| Crystal | Space group | Method | Calculated E_g [eV] |
|---|---|---|---|
| CaCuOS | P4/nmm | WC | 0.00 |